Computed values

HfTaNb4N6 in P-6m2 by DFT-PBEsol -> B0 333 GPa
triclinic MoN₂F₄ in P-1 by rVV10 -> B0 17 GPa
tetragonal AuRb₂H₅ in I4mm by PET-OMAD-S (machine-learned potential) -> B0 12 GPa
orthorhombic GaAl₄N₅ in Immm by DFT-PBEsol -> B0 257 GPa
rhombohedral ZnCd₆S₂Se₅ in R3m by DFT-PBEsol -> B0 56 GPa
tetragonal TaAs (tantalum arsenide) in I4₁md, at a pressure of 4 GPa by DFT-PBEsol -> B0 209 GPa
tetragonal AuNbTaHf in I4/mmm by DFT-HSE06 -> B0 170 GPa
orthorhombic Al₂Ir in Immm by DFT-HSE06 -> B0 200 GPa
orthorhombic AlZnTa₂ in Amm2 by DFT-HSE06 -> B0 167 GPa
trigonal RhLiCs₂Br₆ in P-3m1 by DFT-PBEsol -> B0 11 GPa
monoclinic InLuSi₂O₇ in C2 by DFT-PBEsol -> B0 154 GPa
orthorhombic Nb₂Sr₂S₇ in Cmc2₁ by MACE-MPA-0 (machine-learned potential) (remark: doubtful: it relaxed to a cell whose proportions differ from the given one's by over 8%) -> B0 42 GPa
cubic AgCaSrSb in F-43m by DFT-PBEsol -> B0 42 GPa
monoclinic SbGa₃N₃As in Cm by DFT-PBEsol -> B0 115 GPa
InAlSe2 in Cc by DFT-PBEsol -> B0 26 GPa
tetragonal NbVCN in P4/nmm by MACE-MPA-0 (machine-learned potential) (remark: doubtful: it relaxed to a cell whose proportions differ from the given one's by over 8%) -> B0 242 GPa
Al2SeSH2 in P1 by BEEF-vdW -> B0 16 GPa
tetragonal Al₂CuAg in I-4m2 by DFT-HSE06 -> B0 98 GPa
orthorhombic AgCuFr₂S₄ in Amm2 by DFT-PBEsol -> B0 17 GPa
orthorhombic MoGeSi in F222 by SevenNet-l3i5 (machine-learned potential) -> B0 170 GPa
rhombohedral Mn₅SSe₃Te in R3m by SevenNet-l3i5 (machine-learned potential) (remark: not the ground state) -> B0 52 GPa
orthorhombic Zn₂Pt₃CdMg₂ in Immm by SevenNet-0 (machine-learned potential) -> B0 114 GPa
rhombohedral GaAl₂Lu₂N₅ in R-3m by DFT-HSE06 -> B0 222 GPa
tetragonal Al₅IrTi in P4/mmm by PET-OMat-S (machine-learned potential) -> B0 121 GPa